Relaxed structures from a DFT study of interstitial O near the interface of SiO2 on Si3N4

They can include metastable forms and reference structures, such as a clean host or a free molecule. Learned potentials proposed many of the starting structures, and made any amorphous part.

A periodic cell (H11N81O76Si97, charge +2), relaxed in r2SCAN:
265
Lattice="11.3 0 0 0 11.3 0 0.0291 0.0511 25.4063" pbc="T T T"
O 8.427 8.936 0.008
O 6.215 10.088 0.096
Si 6.896 8.593 0.206
Si 3.191 9.55 0.182
O 10.607 10.571 0.244
O 8.985 5.914 0.341
N 1.795 6.408 0.307
N 10.715 7.841 0.396
Si 9.727 2.274 0.584
O 5.026 5.913 0.775
N 4.199 8.299 0.76
N 1.677 9.199 0.829
O 11.18 2.942 0.898
Si 1.222 1.99 1.015
Si 6.182 4.81 1.028
O 3.734 10.985 0.971
N 8.4 3.115 1.208
Si 3.515 3.82 1.312
Si 5.584 10.89 1.289
Si 10.006 6.598 1.39
N 6.352 1.014 1.551
N 9.351 0.872 1.715
O 2.651 2.471 1.651
N 5.144 3.521 1.662
N 6.635 7.966 1.817
Si 10.673 11.11 1.802
Si 1.522 6.066 1.927
Si 7.887 1.601 1.97
N 11.193 5.469 1.978
N 0.754 0.842 2.177
N 2.728 4.911 2.349
Si 5.023 8.324 2.324
N 7.154 5.271 2.392
Si 1.203 9.078 2.509
Si 5.658 2.224 2.624
Si 8.122 3.897 2.733
N 5.095 10.03 2.722
Si 3.562 10.779 2.742
N 10.93 9.736 2.783
Si 7.415 6.913 2.95
N 9.164 7.112 2.884
H 10.17 9.065 2.867
N 4.2 1.107 3.024
N 1.454 7.476 3.03
N 7.199 2.52 3.311
Si 10.988 4.611 3.453
H 3.593 6.889 3.489
N 2.276 10.048 3.477
N 0.888 3.405 3.723
N 9.511 3.843 3.737
N 4.398 7.472 3.669
Si 0.726 1.673 3.785
Si 2.362 4.258 3.899
N 4.529 1.795 4.034
H 9.78 1.916 4.106
N 10.486 1.254 4.401
Si 9.664 6.727 4.535
N 11.165 5.988 4.634
N 6.819 7.379 4.561
N 2.44 5.712 4.724
Si 1.329 6.927 4.72
N 2.044 1.08 4.804
N 8.441 5.566 5.097
Si 1.886 10.658 5.094
H 7.385 2.461 5.212
N 3.247 3.554 5.188
Si 5.242 7.207 5.16
Si 3.36 1.944 5.459
Si 9.014 4.026 5.455
N 0.323 10.414 5.658
Si 10.274 0.319 5.771
N 9.265 7.797 5.832
Si 7.788 6.856 5.918
N 8.033 2.723 5.956
Si 3.263 5.077 6.038
N 4.86 5.663 6.018
N 1.833 7.72 6.202
N 3.087 10.145 6.214
N 8.905 10.703 6.272
H 10.849 4.984 6.373
H 5.532 10.725 6.419
N 5.058 8.279 6.546
N 10.169 4.283 6.644
Si 3.35 8.517 6.801
N 4.122 1.537 6.874
Si 9.284 9.101 6.894
Si 4.269 11.109 7.039
N 10.757 0.876 7.282
N 2.233 5.22 7.415
Si 5.792 5.281 7.447
N 7.003 6.56 7.389
Si 0.353 10.652 7.378
Si 7.462 2.488 7.567
N 6.062 3.553 7.689
N 7.687 9.17 7.737
Si 1.774 6.842 7.775
Si 7.971 10.91 7.769
N 6.773 0.878 7.936
Si 6.328 8.138 7.875
N 10.747 9.305 7.942
N 1.635 0.212 8.147
Si 4.691 2.602 8.229
Si 10.251 3.793 8.248
N 0.596 3.164 8.269
N 3.141 7.718 8.328
Si 0.526 1.5 8.428
N 8.926 2.707 8.499
Si 1.94 4.093 8.681
N 4.207 10.816 8.744
N 4.885 5.569 8.843
N 3.27 3.151 8.959
N 0.535 6.982 8.96
N 8.875 11.178 9.197
Si 5.652 0.369 9.283
Si 0.195 8.637 9.327
Si 4.273 7.035 9.459
N 5.606 8.152 9.471
Si 2.571 10.968 9.472
Si 9.389 1.479 9.618
N 10.201 4.859 9.584
H 5.248 5.021 9.617
N 5.077 1.851 9.783
N 1.657 9.56 9.883
N 11.074 1.276 9.976
H 9.334 4.853 10.104
N 1.669 4.856 10.197
Si 0.204 5.758 10.229
N 6.475 10.637 10.303
Si 3.537 2.307 10.488
N 2.386 1.003 10.683
Si 8.053 11.178 10.699
N 10.858 8.713 10.907
Si 5.851 9.142 10.869
N 8.417 1.587 11
N 3.833 6.507 11.04
H 8.759 7.067 11.045
Si 0.616 0.873 11.403
Si 2.895 5.035 11.387
Si 1.137 9.225 11.49
N 3.636 3.491 11.756
N 11.123 6.272 11.85
Si 9.928 7.562 11.786
O 7.027 8.748 11.946
N 4.44 9.194 11.913
Si 3.736 7.656 12.332
N 0.924 10.691 12.293
N 8.693 10.765 12.253
N 2.002 8.02 12.403
Si 9.059 1.184 12.521
N 10.761 1.617 12.608
O 2.196 5.431 12.805
O 5.59 4.759 12.928
Si 1.11 6.627 12.952
Si 7.419 9.949 13.024
N 6.071 11.079 13.04
Si 4.521 3.56 13.291
N 9.589 8.184 13.337
Si 4.589 10.266 13.33
H 10.165 8.995 13.542
O 3.24 11.152 13.527
O 5.397 2.258 13.609
O 8.026 1.644 13.705
N 4.631 7.069 13.755
Si 1.681 10.762 13.822
Si 5.993 5.981 13.916
O 7.439 6.769 13.896
Si 6.488 1.155 13.984
Si 0.106 1.908 14.147
O 1.219 3.069 14.166
O 0.791 6.891 14.525
Si 8.393 7.953 14.539
O 0.876 0.568 14.643
O 3.602 3.774 14.647
O 1.509 9.429 14.683
N 7.55 9.453 14.667
N 4.822 9.56 14.909
O 10.262 2.236 15.217
O 6.173 5.171 15.32
Si 4.49 7.929 15.254
Si 2.244 3.287 15.422
O 6.364 0.535 15.493
Si 1.503 8.022 15.465
Si 6.266 10.193 15.648
O 3.022 7.624 15.839
O 9.106 7.769 15.972
O 2.429 1.863 16.232
O 5.611 7.411 16.333
O 1.494 4.341 16.451
Si 6.309 5.978 16.713
Si 10.235 1.991 16.81
O 10.476 5.769 16.821
O 0.777 8.238 16.881
O 8.749 1.507 17.148
Si 9.284 6.776 17.23
O 0.083 0.959 17.26
O 7.802 6.101 17.335
O 6.161 9.942 17.254
Si 1.689 0.89 17.358
Si 0.185 4.649 17.401
O 1.968 10.566 17.466
O 10.556 3.35 17.594
O 5.449 5.137 17.751
Si 1.209 9.252 18.082
O 4.685 2.775 18.325
Si 7.967 1.772 18.526
O 7.279 3.24 18.54
Si 5.828 10.756 18.618
O 4.369 0.14 18.738
O 6.829 0.689 18.729
O 2.261 1.565 18.723
Si 5.802 3.89 18.699
O 9.661 7.495 18.65
O 11.096 9.709 18.741
O 0.599 5.107 18.886
Si 3.833 1.63 19.091
O 2.094 8.376 19.16
Si 9.972 8.836 19.514
O 9.044 1.502 19.7
O 8.562 9.587 19.752
O 6.021 9.824 19.942
O 5.748 4.568 20.166
O 3.859 6.53 20.164
Si 2.522 7.431 20.416
Si 0.756 4.951 20.477
O 3.962 2.101 20.635
O 1.848 3.778 20.71
Si 7.373 9.841 20.833
O 1.344 6.412 20.926
Si 4.852 5.578 21.044
O 10.59 8.711 21.029
Si 8.961 0.981 21.223
O 10.679 4.52 21.286
Si 3.162 3.22 21.468
O 7.664 11.313 21.498
O 10.234 0.049 21.598
O 2.907 8.421 21.664
O 8.967 2.389 22.042
O 3.994 4.533 21.955
O 5.806 6.503 21.957
O 7.296 8.698 21.994
Si 10.816 9.931 22.089
O 1.099 10.225 22.346
Si 10.071 3.515 22.434
O 2.707 2.415 22.779
Si 6.85 7.37 22.811
Si 2.171 9.15 22.873
O 11.304 2.618 22.976
O 8.135 6.461 23.23
O 10.113 9.409 23.458
Si 1.438 2.87 23.623
O 9.394 4.299 23.703
O 1.47 4.553 23.719
O 1.292 8.079 23.738
O 3.694 6.503 23.968
O 3.225 9.769 23.986
Si 8.37 5.343 24.387
N 6.164 7.74 24.363
Si 2.553 5.451 24.527
H 9.641 1.821 24.631
O 1.573 1.818 24.872
O 6.944 4.753 24.966
Si 9.983 9.265 25.044
Si 4.749 7.105 25.062
O 3.38 4.215 25.176
Si 1.054 7.907 25.314

A periodic cell (H11N81O76Si97, charge +2), relaxed in r2SCAN:
265
Lattice="11.3 0 0 0 11.3 0 0.0291 0.0511 25.4063" pbc="T T T"
Si 3.288 9.668 0.107
O 6.441 10.13 0.098
Si 6.949 8.585 0.179
N 1.869 6.463 0.317
O 10.564 10.575 0.33
O 9.029 5.909 0.354
N 10.803 7.872 0.437
O 3.991 11.071 0.571
Si 9.657 2.207 0.664
N 4.244 8.327 0.668
O 5.039 5.925 0.778
N 1.795 9.297 0.835
O 11.102 2.911 0.944
Si 1.184 1.994 1.064
Si 6.153 4.774 1.075
Si 5.524 10.946 1.094
N 8.319 3.046 1.271
Si 3.503 3.793 1.33
Si 10.055 6.622 1.38
N 6.246 0.996 1.669
O 2.607 2.485 1.691
N 9.279 0.82 1.83
N 5.113 3.492 1.759
N 6.658 7.941 1.787
Si 1.57 6.124 1.929
Si 10.665 11.106 1.889
N 11.244 5.513 1.984
Si 7.795 1.553 2.072
N 0.707 0.873 2.241
Si 5.016 8.227 2.199
N 2.743 4.941 2.326
N 7.144 5.26 2.421
Si 1.428 9.215 2.55
N 5.119 9.987 2.571
Si 5.547 2.146 2.776
Si 8.069 3.864 2.766
Si 7.44 6.906 2.916
N 9.182 7.109 2.887
H 10.416 9.018 2.937
N 11.098 9.765 2.856
N 1.546 7.55 3.027
N 7.121 2.52 3.409
Si 10.999 4.645 3.442
H 3.638 6.828 3.44
N 4.432 7.432 3.6
N 2.469 10.143 3.626
Si 4.04 10.825 3.637
N 0.889 3.447 3.746
N 9.5 3.884 3.728
N 4.389 1.248 3.781
Si 0.714 1.715 3.829
Si 2.397 4.258 3.849
H 9.714 1.833 4.029
N 5.588 10.088 4.01
N 10.466 1.315 4.451
Si 9.689 6.774 4.536
N 6.855 7.331 4.548
N 11.186 6.038 4.629
N 2.438 5.696 4.716
Si 1.372 6.955 4.686
N 1.955 1.166 4.928
N 3.443 3.553 5.008
Si 5.255 7.22 5.107
Si 3.505 1.906 5.196
H 7.416 2.458 5.215
N 8.507 5.59 5.193
Si 1.835 10.743 5.153
Si 9.043 4.008 5.438
N 0.28 10.44 5.703
Si 10.255 0.363 5.795
N 9.265 7.849 5.832
Si 7.808 6.894 5.942
N 8.055 2.733 5.971
Si 3.309 5.026 5.965
N 4.871 5.708 6.017
N 1.861 7.744 6.178
H 10.913 4.963 6.335
N 3.067 10.206 6.261
N 8.895 10.743 6.296
N 5.06 8.317 6.495
H 5.518 10.699 6.513
N 10.215 4.283 6.627
N 4.147 1.577 6.757
Si 3.348 8.56 6.777
Si 9.283 9.142 6.903
Si 4.246 11.181 7.058
N 10.724 0.916 7.318
N 2.268 5.205 7.362
Si 5.79 5.313 7.44
N 6.995 6.607 7.398
Si 0.321 10.688 7.413
Si 7.453 2.526 7.568
N 6.054 3.586 7.659
Si 1.815 6.837 7.724
N 7.685 9.207 7.75
Si 7.962 10.947 7.778
N 6.776 0.915 7.945
Si 6.329 8.182 7.872
N 10.728 9.333 7.971
Si 4.669 2.607 8.146
N 1.609 0.246 8.172
N 0.565 3.212 8.281
Si 10.226 3.845 8.261
N 3.173 7.722 8.296
Si 0.513 1.539 8.438
N 8.907 2.767 8.523
Si 1.951 4.12 8.646
N 4.893 5.584 8.848
N 4.189 10.885 8.763
N 3.248 3.137 8.914
N 0.577 6.993 8.921
N 8.867 11.226 9.209
Si 5.647 0.416 9.287
Si 0.22 8.641 9.314
Si 4.285 7.053 9.455
N 5.599 8.191 9.462
Si 2.563 11.004 9.481
Si 9.376 1.528 9.632
N 10.186 4.937 9.568
H 5.256 5.024 9.613
N 5.081 1.909 9.748
N 1.678 9.568 9.875
N 11.068 1.334 9.989
H 9.352 4.887 10.137
N 1.684 4.876 10.168
Si 0.226 5.792 10.206
N 6.465 10.677 10.306
Si 3.54 2.336 10.461
N 2.379 1.037 10.692
Si 8.042 11.215 10.712
N 10.877 8.713 10.894
Si 5.849 9.174 10.866
N 8.41 1.622 11.018
N 3.837 6.529 11.033
H 8.764 7.081 11.039
Si 0.617 0.903 11.414
Si 2.904 5.053 11.372
Si 1.149 9.237 11.483
N 3.64 3.511 11.736
N 11.137 6.286 11.831
Si 9.935 7.574 11.777
O 7.033 8.773 11.931
N 4.444 9.209 11.914
Si 3.743 7.671 12.331
N 0.924 10.706 12.282
N 8.692 10.789 12.256
N 2.009 8.032 12.398
Si 9.056 1.206 12.536
N 10.76 1.633 12.616
O 2.199 5.44 12.789
O 5.583 4.768 12.923
Si 1.118 6.637 12.943
Si 7.422 9.96 13.027
N 6.072 11.088 13.045
Si 4.515 3.568 13.284
N 9.59 8.194 13.327
Si 4.59 10.274 13.337
H 10.177 8.993 13.548
O 3.237 11.154 13.53
O 5.389 2.264 13.601
O 8.019 1.66 13.716
N 4.632 7.078 13.751
Si 1.677 10.766 13.818
Si 5.994 5.987 13.911
O 7.438 6.779 13.877
Si 6.481 1.166 13.99
Si 0.102 1.912 14.16
O 1.211 3.076 14.179
O 0.788 6.893 14.512
Si 8.395 7.953 14.534
O 0.873 0.569 14.639
O 3.592 3.774 14.641
O 1.494 9.429 14.668
N 7.551 9.456 14.667
N 4.825 9.562 14.91
O 10.249 2.219 15.222
O 6.181 5.177 15.311
Si 4.487 7.931 15.257
Si 2.242 3.283 15.434
O 6.357 0.54 15.496
Si 1.493 8.025 15.458
Si 6.267 10.197 15.656
O 3.013 7.631 15.828
O 9.108 7.751 15.961
O 2.43 1.852 16.232
O 5.601 7.403 16.335
O 1.49 4.329 16.467
Si 6.304 5.97 16.715
Si 10.228 1.966 16.817
O 10.472 5.755 16.827
O 0.762 8.237 16.868
O 8.747 1.469 17.156
Si 9.283 6.768 17.232
O 0.086 0.941 17.254
O 7.795 6.102 17.337
O 6.158 9.941 17.258
Si 1.691 0.873 17.361
Si 0.174 4.629 17.414
O 1.97 10.548 17.463
O 10.541 3.331 17.59
O 5.442 5.111 17.737
Si 1.212 9.232 18.083
O 4.676 2.754 18.344
Si 7.962 1.756 18.53
O 7.275 3.224 18.514
O 9.662 7.49 18.646
Si 5.823 10.743 18.633
O 6.818 0.681 18.74
O 2.255 1.549 18.725
Si 5.799 3.871 18.695
O 4.361 0.12 18.755
O 11.11 9.692 18.757
O 0.576 5.067 18.904
Si 3.824 1.61 19.113
O 2.098 8.33 19.133
Si 9.97 8.828 19.52
O 9.034 1.503 19.709
O 8.562 9.59 19.721
O 6.026 9.803 19.947
O 3.854 6.482 20.144
O 5.761 4.549 20.159
Si 2.519 7.386 20.398
Si 0.738 4.92 20.498
O 3.938 2.072 20.658
O 1.834 3.753 20.734
Si 7.387 9.819 20.827
O 1.332 6.385 20.918
Si 4.857 5.553 21.04
O 10.555 8.699 21.045
Si 8.963 0.967 21.23
O 10.664 4.501 21.315
Si 3.149 3.199 21.495
O 7.674 11.288 21.5
O 10.246 0.044 21.582
O 2.906 8.371 21.636
O 5.816 6.488 21.938
O 4.002 4.507 21.95
O 7.342 8.655 21.965
O 8.964 2.366 22.06
Si 10.832 9.931 22.087
O 1.124 10.201 22.275
Si 10.062 3.493 22.469
O 2.697 2.416 22.818
Si 6.877 7.34 22.795
Si 2.184 9.128 22.837
O 11.301 2.61 23.007
O 8.137 6.406 23.232
O 10.17 9.462 23.49
Si 1.429 2.873 23.668
O 9.381 4.258 23.744
O 1.467 4.556 23.772
O 1.301 8.112 23.758
O 3.723 6.468 23.94
O 3.262 9.739 23.895
N 6.193 7.74 24.334
Si 8.374 5.322 24.423
Si 2.576 5.451 24.551
H 9.57 1.745 24.712
O 1.541 1.832 24.92
O 6.952 4.739 25.023
Si 4.779 7.093 25.016
Si 10.029 9.259 25.071
O 3.41 4.208 25.191
Si 1.146 7.984 25.353
O 8.531 8.815 25.375

A periodic cell (H11N81O76Si97, charge +2), relaxed in r2SCAN:
265
Lattice="11.3 0 0 0 11.3 0 0.0291 0.0511 25.4063" pbc="T T T"
O 4.198 11.052 0.017
O 8.548 8.645 0.108
Si 3.275 9.701 0.127
N 1.803 6.251 0.16
O 6.597 10.149 0.188
O 9.084 5.889 0.33
Si 6.962 8.588 0.265
O 10.599 10.507 0.345
N 10.855 7.81 0.371
Si 9.76 2.19 0.698
N 4.047 8.273 0.729
O 5.035 5.907 0.773
Si 1.36 1.843 0.998
O 11.257 2.753 0.992
Si 5.512 10.987 0.997
Si 6.173 4.794 1.092
N 8.443 3.061 1.296
Si 3.562 3.812 1.316
N 2.008 10.058 1.275
Si 10.013 6.594 1.443
N 6.282 1.038 1.588
N 2.212 0.128 1.721
O 2.648 2.529 1.685
N 9.344 0.808 1.843
N 5.153 3.519 1.775
Si 1.565 6.119 1.868
N 6.552 8.013 1.852
Si 10.634 11.013 1.913
Si 7.832 1.569 2.044
N 11.24 5.504 1.985
N 0.847 0.734 2.273
N 2.751 4.964 2.264
Si 4.917 8.464 2.278
N 7.183 5.288 2.409
N 4.81 10.192 2.387
Si 5.578 2.139 2.748
Si 1.416 9.215 2.738
Si 8.111 3.882 2.79
N 9.154 7.155 2.875
N 11.043 9.689 2.88
Si 7.372 6.951 2.961
N 1.568 7.53 2.96
H 10.346 8.966 3.03
Si 3.548 11.121 3.069
N 7.153 2.517 3.38
Si 11.026 4.645 3.476
H 3.503 7.172 3.532
N 4.355 1.281 3.693
N 0.938 3.451 3.75
N 4.401 7.608 3.677
N 9.539 3.877 3.761
Si 2.457 4.276 3.816
N 2.423 10.05 3.849
Si 0.779 1.757 3.991
H 9.819 1.995 4.145
N 10.506 1.314 4.447
Si 9.67 6.773 4.542
N 11.19 6.062 4.605
N 6.819 7.415 4.568
N 2.465 5.702 4.684
Si 1.389 6.943 4.703
N 2.037 1.146 4.959
N 3.479 3.563 4.985
N 8.455 5.61 5.089
Si 3.595 1.913 5.181
H 7.444 2.475 5.229
Si 5.235 7.274 5.157
Si 1.885 10.723 5.311
Si 9.033 4.08 5.481
N 0.288 10.477 5.749
Si 10.261 0.376 5.829
N 9.263 7.843 5.83
Si 7.788 6.893 5.92
N 8.083 2.755 5.977
Si 3.325 5.034 5.96
N 4.877 5.721 6.009
N 1.881 7.732 6.181
N 8.896 10.744 6.289
H 10.833 5.093 6.432
N 3.057 10.19 6.43
H 5.537 10.707 6.473
N 5.071 8.324 6.554
N 4.204 1.581 6.743
N 10.16 4.38 6.681
Si 3.371 8.552 6.846
Si 9.278 9.138 6.907
Si 4.295 11.18 7.076
N 10.704 0.941 7.35
N 2.276 5.197 7.346
Si 5.799 5.319 7.437
N 7.014 6.598 7.393
Si 0.294 10.711 7.468
Si 7.47 2.535 7.579
N 6.069 3.594 7.65
Si 1.819 6.821 7.737
N 7.69 9.207 7.753
Si 7.967 10.948 7.789
Si 6.332 8.176 7.876
N 6.789 0.925 7.955
N 10.722 9.328 7.979
Si 4.692 2.615 8.15
N 1.596 0.273 8.193
N 0.575 3.226 8.274
Si 10.236 3.854 8.277
N 3.162 7.697 8.334
Si 0.513 1.571 8.459
N 8.914 2.772 8.536
Si 1.959 4.11 8.64
N 4.214 10.918 8.786
N 3.255 3.122 8.903
N 4.906 5.578 8.851
N 0.563 6.981 8.916
N 8.881 11.217 9.212
Si 5.668 0.441 9.311
Si 0.221 8.63 9.314
Si 4.295 7.041 9.467
N 5.607 8.184 9.471
Si 2.571 11.014 9.48
Si 9.382 1.524 9.635
N 10.198 4.916 9.608
H 5.286 5.019 9.609
N 5.109 1.938 9.764
N 1.676 9.576 9.871
N 11.068 1.346 10.007
H 9.378 4.846 10.194
N 1.71 4.888 10.161
Si 0.237 5.781 10.212
N 6.476 10.678 10.318
Si 3.55 2.338 10.457
N 2.393 1.037 10.703
Si 8.059 11.204 10.71
N 10.883 8.707 10.896
Si 5.853 9.174 10.865
N 8.41 1.613 11.021
H 8.773 7.07 11.038
N 3.86 6.524 11.05
Si 0.624 0.905 11.412
Si 2.917 5.055 11.372
Si 1.152 9.239 11.477
N 3.645 3.51 11.737
N 11.148 6.279 11.838
Si 9.945 7.562 11.773
O 7.031 8.766 11.937
N 4.448 9.211 11.921
Si 3.746 7.673 12.333
N 0.928 10.705 12.284
N 8.699 10.78 12.261
N 2.013 8.035 12.4
Si 9.058 1.198 12.534
N 10.757 1.622 12.623
O 2.21 5.438 12.791
O 5.584 4.767 12.929
Si 1.127 6.634 12.938
Si 7.423 9.96 13.02
N 6.073 11.087 13.055
Si 4.517 3.562 13.277
N 9.593 8.18 13.325
Si 4.589 10.275 13.338
H 10.166 8.992 13.535
O 3.237 11.155 13.544
O 5.397 2.265 13.608
O 8.027 1.653 13.724
N 4.623 7.08 13.766
Si 1.676 10.762 13.816
Si 5.978 5.986 13.918
O 7.43 6.765 13.898
Si 6.488 1.165 13.992
Si 0.099 1.896 14.156
O 1.214 3.053 14.167
O 0.798 6.882 14.514
Si 8.393 7.949 14.522
O 3.595 3.76 14.64
O 0.864 0.553 14.653
O 1.496 9.427 14.675
N 7.556 9.453 14.659
N 4.824 9.566 14.919
O 10.255 2.219 15.227
O 6.14 5.174 15.325
Si 4.48 7.939 15.265
Si 2.244 3.263 15.415
O 6.365 0.54 15.502
Si 1.49 8.021 15.453
Si 6.278 10.194 15.639
O 3.008 7.643 15.854
O 9.103 7.754 15.956
O 2.428 1.834 16.227
O 5.59 7.411 16.353
O 1.48 4.303 16.451
Si 6.287 5.977 16.715
Si 10.223 1.954 16.814
O 10.462 5.738 16.798
O 0.732 8.23 16.857
O 8.746 1.445 17.158
Si 9.27 6.748 17.201
O 6.201 9.929 17.246
O 0.077 0.933 17.271
O 7.79 6.08 17.314
Si 1.684 0.861 17.351
Si 0.16 4.609 17.379
O 1.947 10.533 17.477
O 10.522 3.32 17.593
O 5.449 5.141 17.779
Si 1.196 9.208 18.072
O 4.69 2.763 18.282
Si 7.958 1.746 18.524
O 7.284 3.22 18.511
O 9.632 7.459 18.63
Si 5.826 10.734 18.599
O 4.365 0.116 18.672
O 2.266 1.542 18.71
Si 5.809 3.869 18.688
O 6.812 0.677 18.759
O 11.109 9.641 18.805
O 0.566 5.06 18.867
Si 3.846 1.607 19.041
O 2.116 8.29 19.089
Si 9.918 8.79 19.503
O 9.024 1.494 19.715
O 8.517 9.573 19.709
O 5.983 9.801 19.931
O 3.893 6.442 20.13
O 5.77 4.503 20.181
Si 2.548 7.336 20.33
Si 0.755 4.883 20.447
O 4.005 2.07 20.586
O 1.863 3.723 20.664
Si 7.338 9.808 20.814
O 1.363 6.343 20.869
Si 4.875 5.518 21.054
O 10.431 8.631 21.057
Si 8.921 0.955 21.228
O 10.697 4.463 21.295
Si 3.171 3.156 21.423
O 7.632 11.277 21.492
O 2.911 8.332 21.583
O 10.188 11.309 21.605
O 3.989 4.472 21.955
O 5.803 6.458 21.986
O 7.279 8.66 21.976
O 8.95 2.352 22.066
Si 10.718 9.87 22.072
O 1.016 10.068 22.264
Si 10.063 3.472 22.446
O 2.689 2.299 22.691
Si 2.018 8.923 22.747
Si 6.832 7.358 22.842
O 11.289 2.574 23.004
O 8.113 6.445 23.279
O 1.039 7.7 23.338
O 10.09 9.408 23.505
Si 1.459 2.773 23.579
O 9.4 4.29 23.7
O 1.578 4.454 23.664
O 3.776 6.44 23.938
O 2.838 9.404 24.035
Si 2.731 5.291 24.436
Si 8.374 5.314 24.421
N 6.164 7.786 24.398
H 9.648 1.756 24.737
O 1.625 1.756 24.835
Si 0.78 7.295 24.823
O 6.976 4.721 25.04
O 3.532 4.094 25.137
Si 4.748 7.122 25.083
Si 10.016 9.226 25.084
